Calculated properties

SrIr₂Al₁₀ (space group Cmcm) | r²SCAN | bulk modulus B_0 119 GPa
Ca₄AgAl₃ (space group Pmm2) | r²SCAN | volume per atom 27.7 Å³/atom
Cs₃Rb₃NiF₈ (space group R3̄m) | r2SCAN+U | shortest Ni–F distance 2.07 angstrom | shortest Rb–F distance 2.74 angstrom | shortest Cs–F distance 2.90 angstrom
TiPt₂Au (space group Pmmn) | r²SCAN | Fermi-level density of states g(E_F) in the presence of SOC 0.41 per eV per atom